Formula	Space group	System	Theory	Remark	Result
reactant complex of the gas-phase abstraction Rh(MeCp)(chd) + O → Rh(cyclo[CH2CHCHCHCHCH])(MeCp) + OH	-	triplet; chd: 1,3-cyclohexadiene	ωB97M-V//ωB97X-D3(BJ)	not checked against measurements	298 K enthalpy referenced to the isolated reactants -170.3 kJ mol⁻¹
platinum	Fm-3m	[010]-oriented step edge on the (100) face, vicinal model: unreconstructed (701), single-height steps, terrace width = 13.7 Å	RPBE on rescaled PBEsol geometries	the same calculation in r2SCAN+rVV10 missed its lab check	E_step per period along the step 130 meV; E_step per unit length 32.6 meV/Å